Computed values

compound & system & functional & remark & result \\
\hline
clean Si(001)-2×1, calculated in a cell of four dimers & reaction SiHCl3(g) → SiHCl2* + Cl* (dissociative adsorption; the two halves go to the two atoms of one dimer) at whichever two nearby dimer atoms give the lowest path (bare Si and bare Si), lateral cell area of 1.18 nm² & transition-state theory on r²SCAN+rVV10 & this method missed its lab check on barriers & log k (base 10, s⁻¹) referenced to the adsorbed state, T = 800 °C 11.2; log k (base 10, s⁻¹) referenced to the adsorbed state, T = 1000 °C 11.3 \\
germanium monolayer on silicon (001)-(2×1), hydrogen-passivated away from the reaction site & reaction SiHCl* → Si* + HCl(g) (elimination from an adsorbed fragment; the group's Cl leaves with one of its own H atoms) bridging the two atoms of one dimer (Ge and Ge), lateral cell area of 2.36 nm² & transition-state theory on RPBE//r²SCAN+rVV10 & not checked against measurements & lg(k/s⁻¹) at 400 °C -3.4; lg(k/s⁻¹) at 600 °C 0.5; lg(k/s⁻¹) at 800 °C 3.0; lg(k/s⁻¹) at 1000 °C 4.8 \\
α-cristobalite SiO2(101) with 4.9 single silanols per nm² & reaction Ga-O-H* + HfCl4 → Ga-O-HfCl3* + HCl (next cycle's ligand exchange; following O-H* + GaMe3 → O-GaMe2* + CH4 and then O-GaMe2* + H2O → O-GaMe(OH)* + CH4 and then O-GaMe(OH)* + H2O → O-Ga(OH)2* + CH4; the grafted Ga is bonded to one O and one OH of the surface), 1.63 nm² cell & transition-state theory on HSE06-D3(BJ)//r²SCAN+rVV10 & r2SCAN+rVV10 missed its lab check on barriers; the products lie above the transition state & log k (base 10, s⁻¹) referenced to the adsorbed state, T = 100 °C -0.1; log k (base 10, s⁻¹) referenced to the adsorbed state, T = 200 °C 2.7; log k (base 10, s⁻¹) referenced to the adsorbed state, T = 300 °C 4.6; log k (base 10, s⁻¹) referenced to the adsorbed state, T = 400 °C 5.9 \\